Within B3LYP-D4/C-PCM, the second transition structure in the aqueous cleavage of the silicon-silicon bond of Si(SiH3)(OH)2-SiH3 (a cluster model of silicon) by OH⁻ (6 further explicit waters, etchant at 1 mol/L, associative path; at this point: Si-Si breaks) is found to have a Si-Si distance (bond to the leaving group) of 2.986 Å and a magnitude of the imaginary frequency of 109 cm-1.